First-principles data

At the scalar-relativistic MP2 level, an isolated pair of neutral K and In atoms (lowest electronic state found, classical scattering by the repulsive part of the potential, by centre-of-mass energy) (remark: not checked against measurements) shows a diffusion cross-section Q⁽¹⁾ at E = 100 eV of 4.52 Å², a diffusion cross-section Q⁽¹⁾ at E = 300 eV of 2.64 Å², a diffusion cross-section Q⁽¹⁾ at E = 1000 eV of 1.39 Å² and a diffusion cross-section Q⁽¹⁾ at E = 3000 eV of 0.685 Å². According to scalar-relativistic LDA, the isolated neutral Be–K diatomic system (collision treated classically, repulsive wall only, lowest state found, as a function of relative translational energy) (remark: not checked against measurements) has a diffusion cross-section Q⁽¹⁾ at E = 100 eV of 1.97 Å², a diffusion cross-section Q⁽¹⁾ at E = 300 eV of 0.908 Å², a diffusion cross-section Q⁽¹⁾ at E = 1000 eV of 0.347 Å² and a diffusion cross-section Q⁽¹⁾ at E = 3000 eV of 0.122 Å². According to scalar-relativistic PBE0, the isolated neutral Sn–Tl diatomic system (collision treated classically, repulsive wall only, lowest state found, as a function of relative translational energy) (remark: not checked against measurements) has a diffusion cross-section Q⁽¹⁾ at E = 100 eV of 5.87 Å², a diffusion cross-section Q⁽¹⁾ at E = 300 eV of 3.90 Å², a diffusion cross-section Q⁽¹⁾ at E = 1000 eV of 2.26 Å² and a diffusion cross-section Q⁽¹⁾ at E = 3000 eV of 1.27 Å². At the scalar-relativistic MP2 level, the isolated neutral H–Mo diatomic system (collision treated classically, repulsive wall only, lowest state found, as a function of relative translational energy) (remark: not checked against measurements) shows a diffusion cross-section Q⁽¹⁾ at E = 100 eV of 1.09 Å², a diffusion cross-section Q⁽¹⁾ at E = 300 eV of 0.512 Å², a diffusion cross-section Q⁽¹⁾ at E = 1000 eV of 0.172 Å² and a diffusion cross-section Q⁽¹⁾ at E = 3000 eV of 0.0543 Å². According to scalar-relativistic ωB97M-V, an isolated pair of neutral Se and Au atoms (lowest electronic state found, classical scattering by the repulsive part of the potential, by centre-of-mass energy) (remark: not checked against measurements) has a diffusion cross-section Q⁽¹⁾ at E = 100 eV of 4.85 Å², a diffusion cross-section Q⁽¹⁾ at E = 300 eV of 3.21 Å², a diffusion cross-section Q⁽¹⁾ at E = 1000 eV of 1.83 Å² and a diffusion cross-section Q⁽¹⁾ at E = 3000 eV of 1.01 Å². According to scalar-relativistic Hartree-Fock, an isolated pair of neutral Al and Sn atoms (lowest electronic state found, classical scattering by the repulsive part of the potential, by centre-of-mass energy) (remark: not checked against measurements) has a diffusion cross-section Q⁽¹⁾ at E = 100 eV of 3.89 Å², a diffusion cross-section Q⁽¹⁾ at E = 300 eV of 2.34 Å² and a diffusion cross-section Q⁽¹⁾ at E = 1000 eV of 1.18 Å². According to scalar-relativistic r2SCAN, the isolated neutral Ir–Tl diatomic system (collision treated classically, repulsive wall only, lowest state found, as a function of relative translational energy) (remark: not checked against measurements) has a diffusion cross-section Q⁽¹⁾ at E = 100 eV of 5.94 Å², a diffusion cross-section Q⁽¹⁾ at E = 300 eV of 3.96 Å², a diffusion cross-section Q⁽¹⁾ at E = 1000 eV of 2.34 Å² and a diffusion cross-section Q⁽¹⁾ at E = 3000 eV of 1.36 Å². At the scalar-relativistic Hartree-Fock level, the isolated neutral Ar–In diatomic system (collision treated classically, repulsive wall only, lowest state found, as a function of relative translational energy) (remark: not checked against measurements) shows a diffusion cross-section Q⁽¹⁾ at E = 100 eV of 4.51 Å², a diffusion cross-section Q⁽¹⁾ at E = 300 eV of 2.61 Å², a diffusion cross-section Q⁽¹⁾ at E = 1000 eV of 1.37 Å² and a diffusion cross-section Q⁽¹⁾ at E = 3000 eV of 0.668 Å². At the scalar-relativistic MP2 level, an isolated pair of neutral V and Ir atoms (lowest electronic state found, classical scattering by the repulsive part of the potential, by centre-of-mass energy) (remark: not checked against measurements; far from CCSD(T), as second order isn't enough) shows a diffusion cross-section Q⁽¹⁾ at E = 100 eV of 3.91 Å², a diffusion cross-section Q⁽¹⁾ at E = 300 eV of 2.62 Å², a diffusion cross-section Q⁽¹⁾ at E = 1000 eV of 1.53 Å² and a diffusion cross-section Q⁽¹⁾ at E = 3000 eV of 0.838 Å². At the scalar-relativistic PBE0 level, an isolated pair of neutral Fe atoms (lowest electronic state found, classical scattering by the repulsive part of the potential, by centre-of-mass energy) (remark: not checked against measurements) shows a diffusion cross-section Q⁽¹⁾ at E = 100 eV of 2.89 Å², a diffusion cross-section Q⁽¹⁾ at E = 300 eV of 1.84 Å², a diffusion cross-section Q⁽¹⁾ at E = 1000 eV of 1.01 Å² and a diffusion cross-section Q⁽¹⁾ at E = 3000 eV of 0.540 Å². At the scalar-relativistic r2SCAN level, the isolated neutral Se–Ba diatomic system (collision treated classically, repulsive wall only, lowest state found, as a function of relative translational energy) (remark: not checked against measurements) shows a diffusion cross-section Q⁽¹⁾ at E = 100 eV of 5.46 Å², a diffusion cross-section Q⁽¹⁾ at E = 300 eV of 3.33 Å², a diffusion cross-section Q⁽¹⁾ at E = 1000 eV of 1.80 Å² and a diffusion cross-section Q⁽¹⁾ at E = 3000 eV of 0.941 Å². According to scalar-relativistic MP2, the isolated neutral V–Fe diatomic system (collision treated classically, repulsive wall only, lowest state found, as a function of relative translational energy) (remark: not checked against measurements; less sure, as one determinant describes the pair poorly; far from CCSD(T), as second order isn't enough) has a diffusion cross-section Q⁽¹⁾ at E = 100 eV of 2.72 Å², a diffusion cross-section Q⁽¹⁾ at E = 300 eV of 1.77 Å², a diffusion cross-section Q⁽¹⁾ at E = 1000 eV of 0.992 Å² and a diffusion cross-section Q⁽¹⁾ at E = 3000 eV of 0.510 Å².